Relaxed structures from a DFT study of the etch step (*NH)Si(CH3)3 + H2O(g) → *NH2 + Si(CH3)3(OH)(g) (H2O breaking the last Si-N back bond) on α-cristobalite SiO2(101) with 4.9 single silanols per nm²

They can include metastable forms, forms that only their symmetry keeps from distorting, and reference structures, such as a clean host or a free molecule. Many lattices were held, and may come from another functional. Learned potentials proposed many of the starting structures, and made any amorphous part.

A slab (3 C, 25 H, 1 N, 63 O and 33 Si atoms), relaxed in r2SCAN+rVV10 with the first 40 atoms held:
125
Lattice="12.8567 0 0 -2.0524 12.6918 0 0 0 25" pbc="T T F"
H 7.08 2.814 6
H 3.353 5.987 6
H -0.375 9.16 6
H 8.755 12.333 6
H 1.73 0.184 6.474
H 10.859 3.357 6.474
H 7.132 6.53 6.474
H 3.405 9.703 6.474
O 5.86 1.102 7.332
O 2.133 4.275 7.332
O 11.262 7.448 7.332
O 7.535 10.621 7.332
Si 6.589 2.542 7.355
Si 2.862 5.715 7.355
Si -0.866 8.888 7.355
Si 8.264 12.061 7.355
Si 2.254 0.295 7.843
O 9.267 0.518 7.774
Si 11.383 3.467 7.843
O 5.539 3.691 7.774
Si 7.656 6.64 7.843
O 1.812 6.864 7.774
Si 3.929 9.813 7.843
O 10.941 10.037 7.774
O 0 2.816 7.898
O 9.129 5.989 7.898
O 5.402 9.162 7.898
O 1.675 12.335 7.898
Si 5.232 0.017 8.345
O 2.383 1.84 8.29
Si 1.505 3.19 8.345
O 11.512 5.013 8.29
Si 10.634 6.363 8.345
O 7.785 8.186 8.29
Si 6.907 9.536 8.345
O 4.058 11.358 8.29
O 7.806 2.577 8.414
O 4.078 5.75 8.414
O 0.351 8.923 8.414
O 9.481 12.096 8.414
Si 9.109 1.722 8.849
Si 10.776 11.238 8.849
O 10.41 2.679 8.864
Si 5.379 4.892 8.854
O 6.681 5.848 8.866
Si 1.65 8.066 8.856
O 2.954 9.02 8.867
O -0.772 12.188 8.868
O 5.262 0.624 9.839
O 1.535 3.827 9.826
O 10.669 7.013 9.819
O 6.912 10.171 9.827
O 10.529 10.668 10.34
O 8.939 1.157 10.351
O 5.189 4.312 10.351
O 1.448 7.513 10.363
O 0.106 2.13 11.232
O 9.178 5.352 11.198
Si 9.979 6.759 11.248
Si 4.614 0.389 11.295
Si 0.87 3.56 11.266
O 5.447 8.536 11.274
Si 6.242 9.951 11.278
O 1.733 11.683 11.291
O 3.601 1.614 11.602
O -0.167 4.753 11.6
O 8.964 7.967 11.579
O 5.242 11.173 11.606
Si 9.408 1.393 11.883
Si 5.661 4.532 11.887
Si 1.91 7.689 11.907
Si 11.031 10.843 11.867
O -0.358 10.191 12.022
O 7.136 3.927 12.139
O 3.384 7.085 12.139
O 10.873 0.769 12.155
O 9.539 2.963 12.249
O 5.77 6.101 12.248
O 2.003 9.246 12.35
O -1.679 12.4 12.278
O 5.753 0.392 12.435
Si 12.43 1.108 12.381
O 2.026 3.586 12.398
Si 8.68 4.325 12.356
O 11.132 6.75 12.385
Si 4.929 7.474 12.39
O 7.421 9.953 12.387
Si 1.159 10.623 12.366
Si 3.358 2.731 12.749
Si -0.409 5.879 12.741
Si 8.725 9.072 12.741
O 8.336 0.654 12.828
O 4.614 3.747 12.841
O 0.861 6.877 12.839
O 10.004 10.061 12.843
Si 5.066 12.268 12.807
O -0.18 1.803 13.838
O 8.91 5.039 13.807
O 1.292 11.374 13.813
O 5.11 8.113 13.875
H 9.818 4.996 14.145
O 8.386 8.317 14.145
H 0.735 1.774 14.158
O 3.02 1.995 14.164
O -0.765 5.153 14.157
H 8.658 7.393 14.223
H 6.022 8.224 14.179
H 3.411 1.122 14.294
H -0.422 4.261 14.291
H 4.596 10.597 14.323
N 5.015 11.521 14.314
H 1.231 10.834 14.604
H 8.102 12.196 14.662
H 7.883 1.692 15.33
H 7.96 10.608 15.429
C 7.728 11.671 15.546
Si 5.894 11.943 15.764
C 7.606 1.041 16.164
H 6.545 1.206 16.378
H 8.288 12.038 16.413
H 5.37 9.764 16.818
H 8.18 1.366 17.038
C 5.247 10.815 17.102
H 4.183 10.986 17.292
H 5.78 10.963 18.045

A slab (3 C, 25 H, 1 N, 63 O and 33 Si atoms), relaxed in r2SCAN+rVV10 with the first 40 atoms held:
125
Lattice="12.8567 0 0 -2.0524 12.6918 0 0 0 25" pbc="T T F"
H 7.08 2.814 6
H 3.353 5.987 6
H -0.375 9.16 6
H 8.755 12.333 6
H 1.73 0.184 6.474
H 10.859 3.357 6.474
H 7.132 6.53 6.474
H 3.405 9.703 6.474
O 5.86 1.102 7.332
O 2.133 4.275 7.332
O 11.262 7.448 7.332
O 7.535 10.621 7.332
Si 6.589 2.542 7.355
Si 2.862 5.715 7.355
Si -0.866 8.888 7.355
Si 8.264 12.061 7.355
Si 2.254 0.295 7.843
O 9.267 0.518 7.774
Si 11.383 3.467 7.843
O 5.539 3.691 7.774
Si 7.656 6.64 7.843
O 1.812 6.864 7.774
Si 3.929 9.813 7.843
O 10.941 10.037 7.774
O 0 2.816 7.898
O 9.129 5.989 7.898
O 5.402 9.162 7.898
O 1.675 12.335 7.898
Si 5.232 0.017 8.345
O 2.383 1.84 8.29
Si 1.505 3.19 8.345
O 11.512 5.013 8.29
Si 10.634 6.363 8.345
O 7.785 8.186 8.29
Si 6.907 9.536 8.345
O 4.058 11.358 8.29
O 7.806 2.577 8.414
O 4.078 5.75 8.414
O 0.351 8.923 8.414
O 9.481 12.096 8.414
Si 9.109 1.722 8.848
Si 10.776 11.238 8.849
O 10.41 2.679 8.864
Si 5.379 4.892 8.854
O 6.681 5.848 8.865
Si 1.649 8.066 8.854
O 2.954 9.019 8.868
O -0.772 12.188 8.868
O 5.261 0.614 9.846
O 1.538 3.831 9.824
O 10.668 7.017 9.817
O 6.916 10.164 9.829
O 8.94 1.158 10.349
O 10.532 10.668 10.341
O 5.194 4.315 10.353
O 1.432 7.503 10.354
O 0.122 2.124 11.227
O 9.18 5.357 11.197
Si 9.982 6.763 11.248
Si 4.621 0.384 11.308
Si 0.876 3.558 11.264
O 5.442 8.549 11.292
Si 6.246 9.957 11.282
O 1.738 11.68 11.312
O 3.617 1.615 11.617
O -0.168 4.745 11.601
O 8.968 7.969 11.586
O 5.262 11.195 11.596
Si 9.418 1.4 11.876
Si 5.67 4.541 11.887
Si 1.907 7.676 11.893
Si 11.035 10.842 11.867
O -0.357 10.181 12.025
O 10.881 0.77 12.14
O 7.143 3.932 12.141
O 3.381 7.062 12.1
O 9.554 2.97 12.238
O 5.777 6.111 12.248
O 2.007 9.232 12.331
O -1.67 12.398 12.281
Si 12.437 1.106 12.377
O 2.034 3.59 12.394
Si 8.689 4.327 12.355
O 11.137 6.75 12.382
Si 4.914 7.471 12.388
O 7.425 9.954 12.393
Si 1.161 10.607 12.371
O 5.757 0.377 12.454
Si -0.407 5.874 12.739
Si 8.729 9.073 12.747
O 8.342 0.677 12.826
Si 3.367 2.743 12.752
O 4.623 3.757 12.842
O 0.865 6.868 12.836
O 10.005 10.069 12.847
Si 5.089 12.277 12.81
O -0.177 1.806 13.832
O 8.922 5.034 13.809
O 1.298 11.33 13.831
O 5.032 8.096 13.883
H 9.833 4.999 14.14
H 0.736 1.777 14.155
O 3.02 2.027 14.176
O -0.769 5.151 14.156
H 8.657 7.404 14.24
H 5.92 8.271 14.218
O 8.407 8.334 14.161
H -0.424 4.26 14.294
H 4.491 10.685 14.349
N 5.078 11.513 14.308
H 3.473 1.197 14.362
H 1.071 10.807 14.604
H 8.203 11.768 14.614
H 9.821 0.719 15.096
C 7.734 12.363 15.403
Si 6 11.778 15.769
H 6.746 9.443 16.113
H 7.075 1.299 16.28
H 8.346 12.262 16.306
C 6.074 10.128 16.64
H 5.091 9.653 16.712
C 7.187 0.358 16.828
H 6.186 0.023 17.117
H 7.745 0.574 17.744
H 6.461 10.241 17.657

A slab (3 C, 25 H, 1 N, 63 O and 33 Si atoms), relaxed in r2SCAN+rVV10 with the first 40 atoms held:
125
Lattice="12.8567 0 0 -2.0524 12.6918 0 0 0 25" pbc="T T F"
H 7.08 2.814 6
H 3.353 5.987 6
H -0.375 9.16 6
H 8.755 12.333 6
H 1.73 0.184 6.474
H 10.859 3.357 6.474
H 7.132 6.53 6.474
H 3.405 9.703 6.474
O 5.86 1.102 7.332
O 2.133 4.275 7.332
O 11.262 7.448 7.332
O 7.535 10.621 7.332
Si 6.589 2.542 7.355
Si 2.862 5.715 7.355
Si -0.866 8.888 7.355
Si 8.264 12.061 7.355
Si 2.254 0.295 7.843
O 9.267 0.518 7.774
Si 11.383 3.467 7.843
O 5.539 3.691 7.774
Si 7.656 6.64 7.843
O 1.812 6.864 7.774
Si 3.929 9.813 7.843
O 10.941 10.037 7.774
O 0 2.816 7.898
O 9.129 5.989 7.898
O 5.402 9.162 7.898
O 1.675 12.335 7.898
Si 5.232 0.017 8.345
O 2.383 1.84 8.29
Si 1.505 3.19 8.345
O 11.512 5.013 8.29
Si 10.634 6.363 8.345
O 7.785 8.186 8.29
Si 6.907 9.536 8.345
O 4.058 11.358 8.29
O 7.806 2.577 8.414
O 4.078 5.75 8.414
O 0.351 8.923 8.414
O 9.481 12.096 8.414
Si 9.105 1.719 8.853
O 10.408 2.675 8.865
Si 5.378 4.891 8.855
O 6.68 5.848 8.866
Si 1.652 8.066 8.854
O 2.955 9.02 8.867
Si 10.782 11.239 8.855
O -0.773 12.195 8.866
O 5.256 0.671 9.814
O 1.526 3.827 9.827
O 10.65 7.002 9.826
O 6.911 10.178 9.824
O 8.911 1.145 10.351
O 5.184 4.315 10.353
O 1.453 7.501 10.356
O 10.598 10.671 10.359
Si 4.575 0.42 11.248
O 0.033 2.182 11.233
O 9.164 5.358 11.242
O 1.741 11.69 11.214
Si 0.839 3.589 11.261
Si 9.964 6.768 11.263
O 5.461 8.515 11.251
Si 6.233 9.942 11.266
O 3.538 1.621 11.562
O -0.167 4.81 11.583
O 8.957 7.987 11.59
O 5.203 11.14 11.598
Si 9.361 1.365 11.891
Si 5.635 4.523 11.897
Si 1.913 7.715 11.896
Si 11.053 10.893 11.9
O 3.382 7.104 12.15
O 10.832 0.758 12.161
O 7.109 3.924 12.163
O -0.328 10.304 12.174
O 9.486 2.934 12.262
O 5.747 6.089 12.274
O 2.032 9.281 12.276
O -1.7 12.462 12.274
O 5.731 0.459 12.373
Si 12.377 1.148 12.381
O 1.989 3.591 12.401
Si 8.656 4.313 12.383
O 11.12 6.781 12.395
Si 4.931 7.477 12.386
O 7.403 9.974 12.386
Si 1.226 10.676 12.379
Si 3.315 2.72 12.733
Si -0.409 5.921 12.741
Si 8.721 9.108 12.74
O 8.3 0.588 12.83
O 4.577 3.728 12.831
O 0.853 6.929 12.836
O 9.995 10.101 12.837
Si 4.982 12.256 12.763
O -0.245 1.848 13.838
O 8.894 4.997 13.845
O 1.5 11.396 13.82
O 5.151 8.158 13.851
O 2.991 1.952 14.136
O -0.756 5.179 14.15
H 2.437 11.383 14.099
H 3.262 1.025 14.192
H 0.662 1.801 14.174
H 9.807 4.968 14.169
H 6.068 8.181 14.164
O 8.363 8.381 14.155
H 4.785 10.461 14.189
N 4.666 11.473 14.239
H -0.405 4.289 14.281
H 8.73 7.502 14.308
H 7.077 1.802 15.008
H 7.419 12.543 15.454
H 5.47 1.355 15.592
C 6.542 1.241 15.781
Si 5.01 12.144 15.83
H 7.152 10.941 16.146
C 6.832 11.987 16.192
H 6.758 1.726 16.739
H 2.934 11.26 16.868
H 4.262 10.105 17.018
C 4.007 11.169 17.061
H 7.089 12.369 17.184
H 4.193 11.509 18.084

A slab (3 C, 27 H, 1 N, 64 O and 33 Si atoms), relaxed in r2SCAN+rVV10 with the first 40 atoms held:
128
Lattice="12.8567 0 0 -2.0524 12.6918 0 0 0 25" pbc="T T F"
H 7.08 2.814 6
H 3.353 5.987 6
H -0.375 9.16 6
H 8.755 12.333 6
H 1.73 0.184 6.474
H 10.859 3.357 6.474
H 7.132 6.53 6.474
H 3.405 9.703 6.474
O 5.86 1.102 7.332
O 2.133 4.275 7.332
O 11.262 7.448 7.332
O 7.535 10.621 7.332
Si 6.589 2.542 7.355
Si 2.862 5.715 7.355
Si -0.866 8.888 7.355
Si 8.264 12.061 7.355
Si 2.254 0.295 7.843
O 9.267 0.518 7.774
Si 11.383 3.467 7.843
O 5.539 3.691 7.774
Si 7.656 6.64 7.843
O 1.812 6.864 7.774
Si 3.929 9.813 7.843
O 10.941 10.037 7.774
O 0 2.816 7.898
O 9.129 5.989 7.898
O 5.402 9.162 7.898
O 1.675 12.335 7.898
Si 5.232 0.017 8.345
O 2.383 1.84 8.29
Si 1.505 3.19 8.345
O 11.512 5.013 8.29
Si 10.634 6.363 8.345
O 7.785 8.186 8.29
Si 6.907 9.536 8.345
O 4.058 11.358 8.29
O 7.806 2.577 8.414
O 4.078 5.75 8.414
O 0.351 8.923 8.414
O 9.481 12.096 8.414
Si 9.108 1.723 8.846
Si 1.646 8.064 8.848
Si 10.78 11.238 8.848
O 10.41 2.677 8.866
Si 5.377 4.892 8.855
O 6.681 5.847 8.866
O 2.954 9.017 8.869
O -0.771 12.19 8.868
O 5.288 0.645 9.828
O 1.537 3.827 9.828
O 10.687 7.003 9.821
O 6.896 10.146 9.848
O 8.928 1.15 10.344
O 1.402 7.489 10.334
O 10.57 10.652 10.338
O 5.182 4.311 10.351
O 9.26 5.33 11.249
Si 4.679 0.365 11.288
O 0.203 2.112 11.28
Si 0.935 3.555 11.299
Si 10.069 6.734 11.281
Si 6.342 9.888 11.343
O 1.884 11.618 11.279
O 5.61 8.451 11.4
O 3.618 1.528 11.64
O 9.057 7.936 11.642
O -0.109 4.723 11.68
Si 9.49 1.348 11.848
Si 1.991 7.62 11.834
Si -1.717 10.823 11.841
O 5.302 11.058 11.765
Si 5.72 4.465 11.873
O 3.462 6.966 11.876
O 10.951 0.691 12.018
O 7.204 3.84 12.014
O -0.244 10.165 11.96
O 9.603 2.903 12.268
Si 8.73 4.259 12.346
O 5.831 6.011 12.326
O 2.127 9.174 12.28
Si 1.281 10.544 12.319
O -1.57 12.376 12.253
O 5.854 0.4 12.394
Si 12.484 1.055 12.367
O 2.132 3.576 12.388
O 11.243 6.73 12.386
Si 4.938 7.364 12.404
O 7.563 9.959 12.404
O 8.467 0.571 12.826
Si 3.421 2.679 12.765
O 4.72 3.638 12.841
Si -0.299 5.881 12.806
O 0.997 6.846 12.84
Si 8.862 9.063 12.785
O 10.151 10.041 12.85
Si 5.138 12.274 12.824
O 8.953 4.853 13.846
O 1.423 11.26 13.794
O 12.556 1.662 13.868
O 4.787 7.913 13.907
H 8.688 5.764 14.028
H 3.309 1.021 14.235
H 0.557 1.954 14.2
O 3.104 1.963 14.196
O 8.621 8.305 14.196
O -0.478 5.272 14.292
H 5.483 8.397 14.389
H 7.066 2.317 14.481
H 11.525 4.864 14.477
H 1.07 10.76 14.535
N 4.994 11.752 14.454
H 4.095 11.293 14.603
H 7.953 8.737 14.763
H 6.039 10.364 14.977
H 7.73 12.449 15.098
O 6.459 9.534 15.341
H 5.604 1.864 15.357
C 6.696 1.891 15.418
Si 7.429 0.214 15.756
C 9.29 0.296 15.912
H 9.646 1.329 15.871
H 6.966 2.589 16.219
H 6.217 9.503 16.272
H 7.585 12.554 16.855
H 3.508 12.087 17.183
C 4.592 12.184 17.292
H 4.992 11.198 17.55
H 6.826 0.145 18.151

A slab (3 C, 27 H, 1 N, 64 O and 33 Si atoms), relaxed in r2SCAN+rVV10 with the first 40 atoms held:
128
Lattice="12.8567 0 0 -2.0524 12.6918 0 0 0 25" pbc="T T F"
H 7.08 2.814 6
H 3.353 5.987 6
H -0.375 9.16 6
H 8.755 12.333 6
H 1.73 0.184 6.474
H 10.859 3.357 6.474
H 7.132 6.53 6.474
H 3.405 9.703 6.474
O 5.86 1.102 7.332
O 2.133 4.275 7.332
O 11.262 7.448 7.332
O 7.535 10.621 7.332
Si 6.589 2.542 7.355
Si 2.862 5.715 7.355
Si -0.866 8.888 7.355
Si 8.264 12.061 7.355
Si 2.254 0.295 7.843
O 9.267 0.518 7.774
Si 11.383 3.467 7.843
O 5.539 3.691 7.774
Si 7.656 6.64 7.843
O 1.812 6.864 7.774
Si 3.929 9.813 7.843
O 10.941 10.037 7.774
O 0 2.816 7.898
O 9.129 5.989 7.898
O 5.402 9.162 7.898
O 1.675 12.335 7.898
Si 5.232 0.017 8.345
O 2.383 1.84 8.29
Si 1.505 3.19 8.345
O 11.512 5.013 8.29
Si 10.634 6.363 8.345
O 7.785 8.186 8.29
Si 6.907 9.536 8.345
O 4.058 11.358 8.29
O 7.806 2.577 8.414
O 4.078 5.75 8.414
O 0.351 8.923 8.414
O 9.481 12.096 8.414
Si 9.107 1.722 8.85
Si 1.647 8.065 8.849
Si 10.778 11.238 8.848
O 10.411 2.674 8.868
Si 5.376 4.894 8.858
O 6.684 5.844 8.866
O 2.954 9.019 8.869
O -0.771 12.189 8.868
O 5.289 0.625 9.843
O 1.526 3.818 9.832
O 10.662 6.99 9.831
O 6.941 10.177 9.823
O 1.41 7.496 10.338
O 10.56 10.649 10.334
O 8.913 1.152 10.352
O 5.169 4.347 10.366
Si 4.658 0.351 11.297
O 0.185 2.099 11.286
Si 0.917 3.544 11.3
O 9.288 5.281 11.274
Si 10.062 6.707 11.299
O 5.634 8.399 11.254
Si 6.351 9.843 11.28
O 1.839 11.619 11.28
O 3.635 1.536 11.661
O -0.122 4.715 11.683
O 9.027 7.881 11.69
O 5.272 10.994 11.67
Si 1.987 7.634 11.843
Si 11.106 10.809 11.847
Si 9.457 1.316 11.868
Si 5.699 4.496 11.893
O 3.466 7.005 11.904
O 10.927 0.683 12.033
O 7.178 3.863 12.017
O -0.278 10.151 11.975
O 9.532 2.856 12.337
O 2.104 9.189 12.296
Si 1.241 10.548 12.331
O -1.603 12.361 12.267
O 5.829 0.33 12.427
Si 12.463 1.047 12.38
O 2.115 3.57 12.387
Si 8.706 4.244 12.38
O 5.81 6.034 12.381
O 11.247 6.728 12.393
Si 4.96 7.415 12.368
O 7.53 9.927 12.373
Si 5.119 12.181 12.744
O 8.441 0.465 12.81
Si 3.41 2.691 12.78
Si -0.297 5.875 12.811
O 1 6.84 12.838
Si 8.823 9.037 12.808
O 10.115 10.016 12.838
O 4.697 3.662 12.853
O 4.865 8.154 13.792
O 1.38 11.279 13.798
O 12.543 1.666 13.874
O 8.918 4.852 13.872
H 8.638 5.759 14.054
H 4.634 10.403 14.144
H 0.546 1.953 14.204
O 3.079 1.982 14.208
O 8.536 8.361 14.241
H 8.165 11.624 14.201
H 3.308 1.048 14.274
O -0.458 5.268 14.299
H 5.587 8.612 14.303
N 4.891 11.38 14.322
H 11.56 4.838 14.498
H 0.966 10.82 14.535
H 7.822 8.837 14.746
H 4.079 11.81 14.767
H 7.802 1.2 15.156
O 6.416 9.598 15.329
C 8.066 11.748 15.283
H 10.457 0.068 15.52
H 8.745 11.025 15.746
Si 6.297 11.451 15.816
C 7.733 0.57 16.05
H 6.286 9.101 16.143
H 6.701 0.632 16.423
H 8.361 1.043 16.813
H 4.88 10.502 17.637
C 5.904 10.894 17.585
H 6.569 10.106 17.956
H 5.953 11.733 18.283

A slab (3 C, 27 H, 1 N, 64 O and 33 Si atoms), relaxed in r2SCAN+rVV10 with the first 40 atoms held:
128
Lattice="12.8567 0 0 -2.0524 12.6918 0 0 0 25" pbc="T T F"
H 7.08 2.814 6
H 3.353 5.987 6
H -0.375 9.16 6
H 8.755 12.333 6
H 1.73 0.184 6.474
H 10.859 3.357 6.474
H 7.132 6.53 6.474
H 3.405 9.703 6.474
O 5.86 1.102 7.332
O 2.133 4.275 7.332
O 11.262 7.448 7.332
O 7.535 10.621 7.332
Si 6.589 2.542 7.355
Si 2.862 5.715 7.355
Si -0.866 8.888 7.355
Si 8.264 12.061 7.355
Si 2.254 0.295 7.843
O 9.267 0.518 7.774
Si 11.383 3.467 7.843
O 5.539 3.691 7.774
Si 7.656 6.64 7.843
O 1.812 6.864 7.774
Si 3.929 9.813 7.843
O 10.941 10.037 7.774
O 0 2.816 7.898
O 9.129 5.989 7.898
O 5.402 9.162 7.898
O 1.675 12.335 7.898
Si 5.232 0.017 8.345
O 2.383 1.84 8.29
Si 1.505 3.19 8.345
O 11.512 5.013 8.29
Si 10.634 6.363 8.345
O 7.785 8.186 8.29
Si 6.907 9.536 8.345
O 4.058 11.358 8.29
O 7.806 2.577 8.414
O 4.078 5.75 8.414
O 0.351 8.923 8.414
O 9.481 12.096 8.414
Si 10.777 11.238 8.844
Si 9.106 1.721 8.855
O 10.41 2.675 8.865
Si 5.377 4.893 8.855
O 6.681 5.846 8.865
Si 1.648 8.066 8.851
O 2.954 9.019 8.866
O -0.772 12.188 8.868
O 5.277 0.645 9.827
O 1.513 3.819 9.833
O 10.706 7 9.817
O 6.926 10.149 9.844
O 1.433 7.506 10.35
O 10.539 10.648 10.327
O 8.925 1.163 10.361
O 5.166 4.337 10.357
O 9.223 5.339 11.217
Si 4.648 0.394 11.285
O 0.139 2.139 11.305
Si 0.893 3.573 11.303
Si 10.035 6.74 11.251
O 5.52 8.483 11.313
Si 6.303 9.9 11.311
O 1.816 11.664 11.279
O 9.021 7.958 11.547
O 3.612 1.587 11.612
O -0.132 4.764 11.67
O 5.291 11.106 11.675
Si 11.078 10.827 11.837
Si 9.432 1.371 11.888
Si 5.685 4.511 11.882
Si 1.949 7.678 11.874
O 7.164 3.887 12.036
O 3.414 7.027 12.033
O -0.305 10.174 11.967
O 10.894 0.722 12.099
O -1.638 12.381 12.244
O 9.549 2.932 12.289
Si 8.695 4.3 12.35
O 5.794 6.065 12.323
O 2.076 9.238 12.301
Si 1.209 10.599 12.327
O 5.816 0.415 12.396
Si 12.44 1.072 12.397
O 2.086 3.592 12.396
O 11.175 6.742 12.391
Si 4.93 7.433 12.402
O 7.474 9.882 12.435
Si 8.814 9.022 12.744
Si 3.393 2.713 12.757
O 4.67 3.7 12.847
Si -0.35 5.912 12.803
O 0.918 6.912 12.849
O 10.074 10.041 12.832
Si 5.094 12.259 12.803
O 8.391 0.601 12.856
O 8.932 4.943 13.826
O 1.303 11.34 13.788
O 12.586 1.657 13.903
O 4.937 8.077 13.891
H 8.767 5.889 13.953
O 8.658 8.151 14.103
H 3.369 1.06 14.249
H 0.61 1.931 14.19
O 3.077 1.977 14.177
H 5.691 8.579 14.229
O -0.521 5.298 14.288
N 4.97 11.51 14.32
H 4.312 10.743 14.396
H 11.498 4.854 14.465
H 0.845 10.907 14.514
H 7.699 11.665 14.712
H 8.042 8.467 14.798
H 4.907 12.099 15.138
H 9.219 10.907 15.217
C 8.318 11.413 15.578
O 6.849 9.035 15.899
H 8.638 12.351 16.042
H 6.44 8.324 16.402
Si 7.391 10.371 16.791
H 4.983 10.89 17.135
H 5.981 12.321 17.41
C 5.925 11.239 17.565
H 9.358 9.177 17.714
C 8.507 9.721 18.133
H 5.879 11.068 18.644
H 8.902 10.543 18.74
H 7.975 9.046 18.811

A slab (3 C, 27 H, 1 N, 64 O and 33 Si atoms), relaxed in r2SCAN+rVV10 with the first 40 atoms held:
128
Lattice="12.8567 0 0 -2.0524 12.6918 0 0 0 25" pbc="T T F"
H 7.08 2.814 6
H 3.353 5.987 6
H -0.375 9.16 6
H 8.755 12.333 6
H 1.73 0.184 6.474
H 10.859 3.357 6.474
H 7.132 6.53 6.474
H 3.405 9.703 6.474
O 5.86 1.102 7.332
O 2.133 4.275 7.332
O 11.262 7.448 7.332
O 7.535 10.621 7.332
Si 6.589 2.542 7.355
Si 2.862 5.715 7.355
Si -0.866 8.888 7.355
Si 8.264 12.061 7.355
Si 2.254 0.295 7.843
O 9.267 0.518 7.774
Si 11.383 3.467 7.843
O 5.539 3.691 7.774
Si 7.656 6.64 7.843
O 1.812 6.864 7.774
Si 3.929 9.813 7.843
O 10.941 10.037 7.774
O 0 2.816 7.898
O 9.129 5.989 7.898
O 5.402 9.162 7.898
O 1.675 12.335 7.898
Si 5.232 0.017 8.345
O 2.383 1.84 8.29
Si 1.505 3.19 8.345
O 11.512 5.013 8.29
Si 10.634 6.363 8.345
O 7.785 8.186 8.29
Si 6.907 9.536 8.345
O 4.058 11.358 8.29
O 7.806 2.577 8.414
O 4.078 5.75 8.414
O 0.351 8.923 8.414
O 9.481 12.096 8.414
Si 9.111 1.723 8.846
Si 10.773 11.236 8.849
O 10.409 2.68 8.865
Si 5.38 4.893 8.852
O 6.681 5.85 8.864
Si 1.65 8.065 8.856
O 2.954 9.021 8.866
O -0.773 12.185 8.869
O 1.541 3.833 9.823
O 10.683 7.019 9.814
O 6.912 10.183 9.826
O 5.236 0.608 9.852
O 8.953 1.153 10.35
O 10.493 10.655 10.327
O 5.206 4.314 10.352
O 1.463 7.485 10.354
O 0.16 2.115 11.239
O 9.21 5.345 11.188
Si 10.003 6.756 11.244
Si 4.616 0.4 11.329
Si 0.894 3.56 11.27
O 5.458 8.54 11.257
Si 6.266 9.942 11.281
O 1.764 11.69 11.403
O -0.162 4.737 11.609
O 8.973 7.95 11.577
O 3.63 1.636 11.661
O 5.274 11.16 11.661
Si 11.054 10.804 11.837
Si 9.464 1.397 11.866
Si 5.697 4.545 11.88
Si 1.934 7.682 11.894
O -0.344 10.128 11.898
O 10.921 0.762 12.133
O 7.169 3.928 12.129
O 3.413 7.073 12.126
O 9.581 2.963 12.237
O 5.818 6.116 12.233
O -1.64 12.361 12.244
Si 8.715 4.321 12.347
O 2.035 9.239 12.303
O 5.804 0.426 12.434
Si 12.487 1.074 12.371
O 2.053 3.613 12.395
O 11.155 6.751 12.38
Si 4.951 7.474 12.376
O 7.445 9.939 12.39
Si 1.125 10.578 12.405
Si -0.386 5.879 12.738
Si 8.752 9.055 12.74
O 8.402 0.656 12.828
Si 3.385 2.779 12.79
O 4.653 3.783 12.849
O 0.892 6.862 12.828
O 10.034 10.035 12.837
Si 5.111 12.308 12.797
O -0.125 1.738 13.84
O 8.949 5.024 13.803
O 5.154 8.127 13.856
O 0.982 11.097 13.916
H 9.864 4.992 14.127
O 8.401 8.301 14.144
H 0.788 1.702 14.167
O 3.042 2.128 14.233
O -0.76 5.17 14.16
H 8.702 7.387 14.233
H 6.071 8.162 14.165
H -0.355 4.314 14.343
H 4.698 10.67 14.364
N 4.992 11.646 14.373
H 1.59 11.714 14.366
H 8.203 12.059 14.432
H 3.678 1.496 14.621
H 3.48 12.455 14.978
O 4.641 0.11 15.265
H 8.237 1.748 15.273
H 8.022 10.52 15.292
C 7.862 11.6 15.364
Si 6.083 12.003 15.726
C 7.95 1.123 16.124
H 8.503 11.972 16.17
H 2.518 12.617 16.207
H 6.925 1.39 16.399
H 5.506 9.867 16.839
H 8.6 1.395 16.962
C 5.465 10.925 17.119
H 4.43 11.149 17.399
H 6.081 11.049 18.015
